Calculated properties

According to rev-vdW-DF2//r²SCAN+rVV10, the reaction O-H* + Ru(EtCp)(dmpd) → O-Ru(EtCp)* + Hdmpd (first ligand exchange; dmpd = 2,4-dimethylpentadienyl) on OH-terminated α-cristobalite SiO$_{2}$(101), 4.9 single SiOH/nm² (1.63 nm² cell) (remark: r2SCAN+rVV10 missed its lab check on barriers) has an E$_{a}$ from the adsorbed state of 1.08 eV, a transition-state energy relative to the separated reactants of 0.19 eV, a reverse activation energy from the adsorbed products of 0.59 eV and a ΔE‡_overall, largest rise from any state to a subsequent one, desorption step included of 2.34 eV.
According to rev-vdW-DF2, Ru(10$\bar{1}$5) with adsorbed CH$_{3}$C(C)C(CH$_{2}$)CH$_{2}$ has a sum of net atomic Bader charges over the adsorbate of -0.82 e, a work function shift on adsorption at 1 adsorbate per 1.35 nm² of -0.40 eV and a largest harmonic frequency of the adsorbed species of 3096 cm-1.
At the rev-vdW-DF2//r²SCAN+rVV10 level, the etch step (*Si)SiF3 + *Ge-F → *Si + *Ge + SiF4(g) (SiF4 leaving, with a neighbour's F; once the site has reacted with 2 F2; Ge in place of one of the site's Si neighbours) on mono-F-terminated Si(100)-(2×1) (one F bonded to each dimer atom) (1.18 nm² cell) (remark: r2SCAN+rVV10 missed its lab check on barriers) shows an activation energy E$_{a}$ of 0.65 eV and a reverse activation energy from the adsorbed products of 1.17 eV.
According to rev-vdW-DF2//r²SCAN+rVV10, a neutral As atom on Si's site in Br-covered Si(001)-2×1 (2.36 nm² cell) (remark: r2SCAN+rVV10 missed its lab check) has a segregation energy from the ninth to the top atomic layer, negative if favourable of 0.45 eV, an E$_{seg}$(9→2), negative = favourable of -0.05 eV, an E$_{seg}$, 9th → 3rd layer, between dimer rows (negative if favorable) of 0.10 eV, an E(layer 3, under a dimer row) − E(layer 9) of -0.04 eV, a fourth-layer segregation energy between the dimer rows, referenced to the ninth layer, negative if favourable of 0.03 eV and an E$_{seg}$(9→4), site below a dimer row, negative = favourable of -0.03 eV.
At the r²SCAN+rVV10 level, a free-standing (001) slab of tetragonal (P42/nmc) HfO$_{2}$ with 6 cation layers (indexed on a 3.6 × 3.6 × 5.2 Å cell, with 1 HCl taken up on each face per 25 Å² cell) (remark: not checked against measurements; the film left that phase as it relaxed, and what it became depends on the search; sensitive to the arrangement of H) shows a mean bond length of Cl bound to 1 cation (at the face with the lower vacuum level) of 2.44 Å, a mean Bader charge of Cl bound to 1 cation (at the face with the lower vacuum level) of -0.68 e, a mean cation–O bond length for 2-coordinate O on the lower-vacuum-level side of 1.96 Å, a mean net Bader charge of O with 2 nearest-neighbor cations at the face with the lower E$_{vac}$ of -1.25 e, a mean cation–O bond length for 3-coordinate O on the lower-vacuum-level side of 2.04 Å and a mean net Bader charge of O with 3 nearest-neighbor cations at the face with the lower E$_{vac}$ of -1.28 e.
At the CCSD(T)//ωB97X-D3(BJ) level, the gas-phase dissociative electron attachment e⁻ + Ti(NH2) → Ti + NH2⁻ (remark: not checked against measurements; a ground state's spin is unsure) shows a thermochemical threshold E$_{th}$(0 K) of 2.53 eV.
According to HSE06 hybrid DFT, polar orthorhombic (Pca21) ZrO2 with Mg on 9.38% of the cation sites and compensating vacancies on 4.69% of the O sites (stress-free, one quasi-random Zr29Mg3O61 cell, single domain, axis 1 the long one and 3 along the polarization as counted from fluorite) (remark: not checked against measurements; a more distorted form of the stress-free polar phase is lower) has an elastic stiffness coefficient c11 (Voigt notation) of 298 GPa, an elastic stiffness coefficient c22 (Voigt notation) of 373 GPa, an elastic stiffness coefficient c33 (Voigt notation) of 366 GPa, an elastic stiffness coefficient c23 (Voigt notation) of 119 GPa, an elastic stiffness coefficient c13 (Voigt notation) of 82 GPa and an elastic stiffness coefficient c12 (Voigt notation) of 114 GPa.
According to HSE06 hybrid DFT, Ga-site Mn (Mn$_{\mathrm{Ga}}$) in indium gallium zinc oxide (InGaZnO$_{4}$) in P2/m, No. 10 (Ga and Zn ordered in rows, charge +2, spin 1, about Cs symmetry, nucleus: O with 1 Mn at 1.82 Å and 3 In at 2.27 to 2.34 Å, 1.82 Å from the atom with the most spin) has a smallest-magnitude principal value of the ¹⁷O hyperfine tensor of -5.04 MHz, a ¹⁷O HFC principal value A$_{ii}$ (second largest in magnitude) of -6.70 MHz, an oxygen-17 hyperfine interaction tensor eigenvalue farthest from zero of 8.69 MHz and a core spin-polarisation contribution to A$_{iso}$(¹⁷O) of 0.11 MHz.
At the transition-state theory on rev-vdW-DF2//r²SCAN+rVV10 level, the reaction [C6H4N3]* + HfCp(NMe2)3 → NMe2* + [C6H4N3]Hf(C5H5)(NMe2)2 (HfCp(NMe2)3 = (cyclopentadienyl)tris(dimethylamido)hafnium) at a full inhibitor layer of benzotriazole (bound by benzotriazole + NH2* → C6H4N3* + NH3; 3.4 per nm²), less one molecule per cell, on a-Si$_{3}$N$_{4}$ with 4.3 NH$_{2}$/nm² and 4.3 NH/nm² (1.16 nm² cell, gas at 10 Pa) (remark: not checked against measurements; its edge-sharing tetrahedra may be unusually reactive; one patch of a glass that a learned potential made; the slab has a lower form; with estimated vibrations) shows a log k (base 10, k in s⁻¹) for the surface reaction from the adsorbed state at 250 °C of -14.8.
At the HSE06 hybrid DFT level, the Ti–vacancy complex (Ti$_{\mathrm{In}}$–V$_{\mathrm{In}}$) in bixbyite diindium trioxide (charge -1, spin 1/2, on the In site with 6 O at a mean 2.18 Å and the In site with 6 O at a mean 2.19 Å, about C1 symmetry, nucleus: O with 4 In at 2.17 to 2.25 Å, 2.72 Å from the atom with the most spin) (remark: this charge is never the stable one) shows a smallest-magnitude principal value of the ¹⁷O hyperfine tensor of 3.79 MHz, a ¹⁷O HFC principal value A$_{ii}$ (second largest in magnitude) of 4.00 MHz, an oxygen-17 hyperfine interaction tensor eigenvalue farthest from zero of -22.4 MHz and a core spin-polarisation contribution to A$_{iso}$(¹⁷O) of 7.30 MHz.
According to transition-state theory on PBEsol with r²SCAN+rVV10's prefactor, a single Pd adatom on bare GaN(10-10) (remark: the same calculation in r2SCAN+rVV10 missed its lab check on barriers) has a rate constant k$_{hop}$(25 °C) per path, second easiest direction of 0.83 s⁻¹, a rate constant k$_{hop}$(100 °C) per path, second easiest direction of 260 s⁻¹, a rate constant k$_{hop}$(250 °C) per path, second easiest direction of 180000 s⁻¹ and a rate constant k$_{hop}$(400 °C) per path, second easiest direction of 6.7e+06 s⁻¹.
According to LAK + Landauer transport, Zn at the Σ11 (113)[1-10] symmetric tilt grain boundary in fcc Cu (substituting for Cu, 4.72 solute atoms per nm²) (remark: the same calculation in r2SCAN missed its lab check on pure metals' clean boundaries; may not be converged) has a change in specific resistance relative to the clean grain boundary of 0.0331 fΩ m², a resistance-area product of 0.100 fΩ m², an electron reflection coefficient R (mean) of 10.2 % and a G/A (Landauer) of 1.017 ×10¹⁵ S/m².
At the GGA-PBEsol level, Ti segregated at the Σ5 (310)[001] symmetric tilt grain boundary in fcc Al (one solute atom per 1.01 nm²) (remark: the same calculation in r2SCAN missed its lab check; may depend on the cell's size) shows a min E$_{seg}$ vs. substitutional solute in bulk Al (E$_{seg}$ < 0: segregation favored) of 0.06 eV.
According to r²SCAN+rVV10 on rev-vdW-DF2 geometries, an ordered monolayer of the sulfonic acid C4H10O3S (R-SO3H → RSO3* + ½ H2, R = butyl) on pristine Co(0001) (remark: this kind of calculation missed its lab check) has an optimal packing density among 3.17, 3.81 and 4.76 (lowest energy per molecule) of 3.17 molecules/nm².
According to CCSD(T)//ωB97X-D3(BJ), gas-phase dissociative attachment (e + TaF$_{2}$(OH) → OH⁻ + TaF$_{2}$) (remark: not checked against measurements; a ground state's spin is unsure) has a thermochemical threshold E$_{th}$(0 K) of 3.82 eV.
At the HSE06 on r²SCAN+rVV10 geometries level, tetragonal P42/nmc Hf$_{0.5}$Zr$_{0.5}$O$_{2}$ with Bi substituting 18.8% of the cation sites and charge-compensating vacancies on 4.69% of the O sites (stress-free, one quasi-random Hf13Zr13Bi6O61 cell) (remark: not checked against measurements; the tetragonal cell is distorted, and is tetragonal only on average) shows a highest occupied state relative to that of the ferroelectric Pca2_1 phase (anion alignment) of -0.16 eV and a CBO with respect to the polar Pca21 phase, aligned at the anions of 0.56 eV.
At the DFT-LDA level, layered hexagonal (held flat) Al0.67Sc0.33N with Gd on 8.33% of the cation sites (stress-free, one quasi-random Al28Sc16Gd4N48 cell) (remark: not checked against measurements) shows a ΔE relative to wurtzite of 65.5 meV per formula unit.
At the r²SCAN+rVV10 level, polar orthorhombic (Pca21) HfO2 with Y on 6.25% of the cation sites, compensating vacancies on 1.56% of the O sites and uncompensated vacancies on 1.56% of the O sites (stress-free, one quasi-random Hf30Y2O62 cell, uniform polarization reversal with oxygen crossing the cation planes, through Pbcm) (remark: not checked against measurements) shows an energy barrier to polarisation reversal, ΔE$_{b}$ of 163.4 meV per formula unit, a ΔE between final and initial polarization states, E$_{final}$ − E$_{initial}$, with dopants kept on their original sites of 12.3 meV per formula unit and a switched charge density along c divided by two (P$_{s}$) of 67.3 μC/cm2.
According to B2GP-PLYP-D3(BJ)//ωB97X-D3(BJ), the gas-phase DEA reaction SnOI + e⁻ → SnI + O⁻ (remark: not checked against measurements) has a thermochemical threshold E$_{th}$(0 K) of 1.87 eV.
According to rev-vdW-DF2, a parallel bilayer of MoS2 in AbA BcB stacking (under a vertical pressure of 8 GPa, sites lettered from the bottom, anions in capitals) (remark: not checked against measurements) has a vacuum-aligned VBM (upper-side vacuum) of -5.286 eV and a conduction band edge with respect to the vacuum level above the slab of -4.632 eV.
According to PBEsol on rescaled r²SCAN geometries, the V_Si–Cl complex in nickel monosilicide (NiSi) in Pnma, No. 62 (Cl next to 6 Ni, including the vacancy's formation, Cl taken from HCl with release of H2, removed Si referred to the pure element) (remark: not checked against measurements) has a heat of solution without zero-point correction of 3.51 eV and a solution energy E$_{sol}$ with r²SCAN ZPE of 3.51 eV.
According to harmonic transition-state theory on RPBE//rev-vdW-DF2, conversion of surface-bound cyclo[CCCH(O)CHCHCH] to cyclo[CCCCH(O)CHCH] by O adatoms, with OH* as co-product, on Mo(321) has a log₁₀(k$_{1}$/s⁻¹), forward step, per site with θ = 1 for each adsorbed reactant, T = 200 °C of -7.6, a log₁₀(k$_{1}$/s⁻¹), forward step, per site with θ = 1 for each adsorbed reactant, T = 300 °C of -4.0, a log₁₀(k$_{1}$/s⁻¹), forward step, per site with θ = 1 for each adsorbed reactant, T = 400 °C of -1.4 and a log10 of the reverse rate constant in s⁻¹ at 300 °C, per site at unit coverages of 1.7.
According to DD-r²SCAN, the F–vacancy complex (F$_{\mathrm{C}}$–V$_{\mathrm{Si}}$) in 4H-carborundum (on the hexagonal site of Si and the quasi-cubic site of C, net spin 2 μB at charge +1 and 1 μB at charge 0, in a metastable form at charge 0) (remark: such barriers missed their lab check, and real ones can be far lower) has an electron capture barrier from Marcus theory (initial charge state +1) of 0.98 eV, a hole capture barrier E$_{b}$ (classical, CCD, initial charge state q = 0) of 2.02 eV and a Marcus barrier for valence-band hole capture by the 0 charge state of 1.54 eV.
According to r²SCAN on r²SCAN+rVV10 geometries, a C atom (bonded to 3 C) of intact adsorbed Pt(MeCp)Me3 on pristine TiN (100) facet (coverage 0.86 per nm²) (remark: partly dissociated, with a bond stretched by over 18%) has a Bader charge on C in the ground state of 0.00 e, a Bader atomic charge q(C) in the core-hole final state, hole charge counted of -1.23 e and an increase in the adsorbate's Bader electron population with the core hole (an overestimate of the charge transfer) of 0.66.